Simulation summary

Within r²SCAN+rVV10, the etch step (*O)3Si(NH2) + HF(g) → (*O)2SiF(NH2) + *OH (HF breaking the Si-O back bond) on α-cristobalite SiO2(101) with 4.9 single silanols per nm² (1.63 nm² cell) is found to have a Si-F distance at the transition state (a bond that the reaction forms) of 1.93 Å, a O-H distance at the transition state (a bond that the reaction forms) of 1.11 Å, a fluorine–hydrogen separation in the transition state for the bond that breaks of 1.27 Å, a silicon–oxygen separation in the transition state for the bond that breaks of 1.79 Å and a lower bound on the wavenumber of the unstable (imaginary) mode at the TS of 485 cm⁻¹.
Within r²SCAN+rVV10, the etch step (*Si)2(*SiF)SiF + HF(g) → (*Si)2SiF2 + *SiHF (HF breaking the Si-Si dimer bond; biaxially strained by -2%) on Si(100)-(2×1), with one F on each dimer atom (1.14 nm² cell) is found to have a Si-F distance at the transition state (a bond that the reaction forms) of 1.95 Å, a Si-H distance at the transition state (a bond that the reaction forms) of 2.09 Å, a fluorine–hydrogen separation in the transition state for the bond that breaks of 1.01 Å, a TS bond distance of the Si–Si bond cleaved in the reaction of 2.94 Å and a lower bound on the wavenumber of the unstable (imaginary) mode at the TS of 399 cm⁻¹.